First-principles data

tetragonal Ca3Cu2O4Br2 [I4/mmm, tetragonal], (001) face, outermost layer Br, subsurface Ca / r2SCAN+rVV10 / surface formation energy: 0.15 J/m2
CaZn2(PO4)2 [P-1], (001) surface, ending in O over Zn, from the bulk band edges / HSE06 / VBM depth below vacuum: 9.03 eV
hexagonal MoNiP [P-62m, hexagonal], neutral phosphorus vacancy defect (Vac_P), 2d position, fractional coordinates 1/3, 2/3, 0.5, phosphorus-rich environment / r2SCAN / defect formation enthalpy ΔH_f: 2.94 eV
orthorhombic MgHg3Te4 [Pmn2_1, orthorhombic], (100) face, outermost layer MgHgTe2, subsurface Hg2Te2, from the bulk band edges / r2SCAN+rVV10 / VBM depth below vacuum: 5.19 eV